Simulation summary

Compound, Space group, System, Functional, Result
ordered Hf0.5Zr0.5O2, Pc, "vacancy–lanthanum complex (VO–LaZr), polar o-phase, (001) planes stacked Hf/Zr/Hf/Zr, q = 0, spin state S = 1/2, O site with a first shell of 1 Hf + 2 Zr at d_avg = 2.11 Å, local symmetry ~C1", PBEsol on HSE06 geometries, net spin magnetization summed over all Hf sites 0.28 electrons; net spin magnetization summed over all La sites 0.19 electrons; net spin magnetization summed over all O sites 0.33 electrons; net spin magnetization summed over all Zr sites 0.21 electrons
monoclinic HfO2, P21/c, "In on Hf's site next to N on O's site, charge +1, spin 1/2, on the O site with 3 Hf at a mean 2.08 Å, about C1 symmetry", r²SCAN on HSE06 geometries, net spin magnetization summed over all Hf sites 0.01 electrons; net spin magnetization summed over all In sites 0.00 electrons; net spin magnetization summed over all N sites 0.77 electrons; net spin magnetization summed over all O sites 0.23 electrons